| Crystal | Theory | Remark | Harmonic free energy of adsorption at 10 Pa (200 °C) [eV] | Harmonic free energy of adsorption at 10 Pa (300 °C) [eV] | Harmonic free energy of adsorption at 10 Pa (400 °C) [eV] |
|---|---|---|---|---|---|
| Cl adatom on Si-terminated CoSi₂(111) | optB88-vdW//rev-vdW-DF2 | the same calculation in rev-vdW-DF2 missed its lab check on binding energies | -2.16 | -1.95 | -1.74 |
| AlHCl₂ adsorbate on Ru(0001) | r2SCAN+rVV10//rev-vdW-DF2 | the same calculation in rev-vdW-DF2 missed its lab check on binding energies | -2.09 | -1.83 | -1.59 |
| TaI₃ adsorbate on Al₃Ta(110), Al-terminated | r2SCAN+rVV10//rev-vdW-DF2 | the same calculation in rev-vdW-DF2 missed its lab check on binding energies | -3.00 | -2.70 | -2.41 |
| HCN adsorbed on NiSi(111) exposing both Ni and Si atoms | optB88-vdW//rev-vdW-DF2 | the same calculation in rev-vdW-DF2 missed its lab check on binding energies | -0.76 | -0.49 | -0.22 |
| SiI₃CH₂CHCH₂ adsorbed on δ-Ni₂Si(100) (b < a < c setting) with Ni termination | r2SCAN+rVV10//rev-vdW-DF2 | the same calculation in rev-vdW-DF2 missed its lab check on binding energies; some starts fell apart, so it may be short-lived | -1.12 | -0.80 | -0.48 |
| Al(CH₃)₂F adsorbed on IrAl(110) exposing both Al and Ir atoms | rev-vdW-DF2 | this method missed its lab check on binding energies | -0.59 | -0.30 | -0.01 |
| Al(CH3)I2 adsorbed on Al/Sc-terminated Al3Sc(111) | RPBE//rev-vdW-DF2 | the same calculation in rev-vdW-DF2 missed its lab check on binding energies | 0.23 | 0.50 | 0.76 |
| MoH2(EtCp)2 adsorbed on Mo(110) | RPBE//rev-vdW-DF2 | the same calculation in rev-vdW-DF2 missed its lab check on binding energies | -0.92 | -0.63 | -0.34 |
| CH₃C(CH₂)CH₃ adsorbate on Ir(111) | rev-vdW-DF2 | this method missed its lab check on binding energies | 0.04 | 0.32 | 0.59 |
| SiHI₃(ads) on hex. MoSi₂(101̄1) (Si-term.) | r2SCAN+rVV10//rev-vdW-DF2 | the same calculation in rev-vdW-DF2 missed its lab check on binding energies | 0.65 | 0.91 | 1.18 |
| CH₃CH₂CH₃ adsorbed on CoAl(110) exposing both Al and Co atoms | rev-vdW-DF2 | this method missed its lab check on binding energies | 0.72 | 0.94 | 1.16 |
| adsorbed WOF₃ on Si-terminated tetragonal WSi₂(112) | optB88-vdW//rev-vdW-DF2 | the same calculation in rev-vdW-DF2 missed its lab check on binding energies; some starts fell apart, so it may be short-lived | -1.86 | -1.56 | -1.26 |
| atomic Cl adsorbed on Mo/N-terminated β-Mo2N(001) | RPBE//rev-vdW-DF2 | the same calculation in rev-vdW-DF2 missed its lab check on binding energies | -2.68 | -2.47 | -2.27 |
| SiH₃I on the Si/Ti-terminated C54 TiSi₂(131) surface (a < b < c setting) | optB88-vdW//rev-vdW-DF2 | the same calculation in rev-vdW-DF2 missed its lab check on binding energies; some starts fell apart, so it may be short-lived | -0.46 | -0.20 | 0.05 |
| AlH₃(N(CH₃)₃) adsorbed on the Co (0001) facet | r2SCAN+rVV10//rev-vdW-DF2 | the same calculation in rev-vdW-DF2 missed its lab check on binding energies | -1.75 | -1.48 | -1.22 |
| W(C₆H₆)₂ adsorbate on W(110) | r2SCAN+rVV10//rev-vdW-DF2 | the same calculation in rev-vdW-DF2 missed its lab check on binding energies | -1.10 | -0.86 | -0.61 |